ZrSnGe2O8 (Imm2) by HSE06 hybrid DFT => calculated E_g^dir 3.471 eV
ordered LaNi4Si0.5Ge0.5 (Immm) by PET-OMat-S (machine-learned potential) => average volume per atom 15 A^3/atom
TiFeTe (F-43m) by r2SCAN meta-GGA => calculated bandgap energy 1.3 eV
alpha-molybdenum ditelluride, [11-20] axis strained uniaxially by -1% by HSE06 hybrid DFT => calculated bandgap energy 1.2 eV [experiment: unstrained MoTe2 (P63/mmc): band gap 1.0 eV (single crystal, resistivity versus temperature)]
Zr3Sc3Ru2Pd4 (I4/mmm), -0.8% biaxial strain in the (110) plane by r2SCAN meta-GGA => calculated bandgap energy 0.0 eV
Cd2GeSe4 (I-42m), (001)-plane biaxial strain: +2.4% by CAM-B3LYP+SOC => calculated bandgap energy 4.6 eV
NiAu2Zn (I-4m2) by HSE06 hybrid DFT => calculated bandgap energy 0.0 eV
TaW2Ge6 (C222) by PET-OMat-S (machine-learned potential) (remark: without LO-TO splitting) => highest phonon wavenumber at q = 0 (without LO–TO splitting) 249 cm^-1
NaYSSe (R3m) by HISS => calculated E_g^dir 4.256 eV, hole effective mass (harmonic mean over directions) 0.555 m0, polycrystalline shear modulus in the Voigt-Reuss-Hill approximation 30.01 GPa, VRH-averaged elastic modulus E 73.85 GPa, C11 105.9 GPa, C12 27.73 GPa
LiAuMoO4 (I-4) by DD-r2SCANH => calculated E_g^dir 4.250 eV
ZnCuSb2 (Amm2) by PET-OMat-S (machine-learned potential) (remark: without LO-TO splitting) => highest phonon wavenumber at q = 0 (without LO–TO splitting) 193 cm^-1
ordered InP0.25Sb0.75 (R3m) by MS-PBEl (remark: doubtful: it includes the strain energy of another functional's geometry) => formation energy -0.1 eV per atom
Ru2AgCu3 (Amm2), at 6 GPa by PET-OMat-S (machine-learned potential) => average volume per atom 13 A^3/atom
FeIrRh3 (Cm) by PET-OMat-S (machine-learned potential) (remark: not the ground state) => polycrystalline transverse sound velocity 3.460 km s⁻¹, Debye temperature Θ_D from the average sound velocity 478.1 K
delafossite PdCoO2 (R-3m), (10-10)-plane biaxial strain: +0.8% by OFR2 => electronic DOS in a window of about ±0.2 eV centered on the Fermi energy 0.158 states/eV per atom, average Fermi velocity 5.392 10⁵ m/s
Ti4NbVSi4 (P4/m) by PET-OMat-S (machine-learned potential) => average volume per atom 15 A^3/atom
MgZrIn6 (P4/mmm) by HSE06 hybrid DFT (remark: doubtful: it includes the strain energy of another functional's geometry) => formation energy -0.1 eV per atom
ordered Na0.5Li0.5SnBr3 (R3) by r2SCAN meta-GGA => Debye temperature Θ_D from the average sound velocity 109.3 K
B4N3P (Pm) by GGA-PBEsol => m_e* 0.42 m0
LaRh3Al2 (P6/mmm) by HSE06 hybrid DFT => K_0 149 GPa
ordered Sr0.5Ca0.5AuZn (P-3m1) by SevenNet-0 (machine-learned potential) => average volume per atom 24 A^3/atom
Pb2SeTe (P4/nmm), +0.8% biaxial strain in the (001) plane by GGA-PBEsol (remark: without LO-TO splitting) => highest phonon wavenumber at q = 0 (without LO–TO splitting) 123 cm^-1
In2B2O4SeS (Cm) by r2SCAN+D3(BJ) => hole effective mass (harmonic mean over directions) 1.611 m0
GaMoO4F (P4/nmm) by SevenNet-0 (machine-learned potential) => polycrystalline shear modulus in the Voigt-Reuss-Hill approximation 25.14 GPa, VRH-averaged elastic modulus E 65.07 GPa, C11 164.4 GPa, C12 74.39 GPa, C13 48.73 GPa, C33 32.13 GPa
Bi2Sb4O8S (P-1) by r2SCAN+D4 => average volume per atom 18 A^3/atom
perovskite strontium ferrate(IV), (110)-plane biaxial strain: -3% by HSE06 hybrid DFT => average volume per atom 11 A^3/atom
ordered Ta0.5Nb0.5MoC (P3m1) by MACE-MPA-0 (machine-learned potential) => lowest optical-branch frequency at the BZ center (negative for an imaginary mode) 64.69 cm^-1
SnSi5 (P3m1), (0001)-plane biaxial strain: -1.5% by MACE-MPA-0 (machine-learned potential) => strain energy 4.877 meV/atom, ⟨σ_∥⟩ (tension positive) -2.303 GPa
BaMgB2O5 (C2) by HSE06 hybrid DFT => lattice parameter a 6.373 Å, length of lattice vector b 9.223 Å, c lattice constant 4.110 Å, calculated density 3.652 g/cm3, mean nearest-neighbour distance 1.578 Å, β (conventional cell) 97.63 deg
CoPt2Ni (P4/mmm) by r2SCAN meta-GGA => average volume per atom 13 A^3/atom
tetragonal SRO (I4/mcm), [001] axis strained uniaxially by -1% by MACE-MPA-0 (machine-learned potential) => strain energy 0.456 meV/atom, σ_uniaxial (tensile > 0) -1.215 GPa
Na3Sr2CaAsSb2 (Amm2) by r2SCAN+SOC => hole effective mass (harmonic mean over directions) 0.303 m0, energy of mixing ΔE_mix (reference states: Na3Sr3AsSb2 and Na3Ca3AsSb2, both in space group P-62m) 1.661 meV/atom